Calculated properties

At the DFT-HSE06 level, the fluorine-arsenic pair (F_{i}–As_{Si}) in quartz (SiO2) (space group P3_221) (charge -1, spin 1/2, about C1 symmetry, nucleus: O with 1 Si at 1.59 Å and 1 As at 1.85 Å, 1.85 Å from the atom with the most spin) (remark: this charge is never the stable one; the sign means little, as η is near 1) shows an electric quadrupole interaction constant eQV_zz/h of O-17 of -5.49 MHz and an asymmetry of the EFG tensor of 0.91.
At the DFT-HSE06 level, the nitrogen-silicon pair (N_{i}–Si_{Hf}) in monoclinic HfO2 (space group P2_1/c) (charge 0, spin 1/2, about C1 symmetry, nucleus: O with 1 N at 1.33 Å and 2 Hf at 2.14 to 2.15 Å, 1.33 Å from the atom with the most spin) (remark: this charge is never the stable one; the sign means little, as η is near 1) shows an electric quadrupole interaction constant eQV_zz/h of O-17 of -10.9 MHz and an asymmetry of the EFG tensor of 0.92.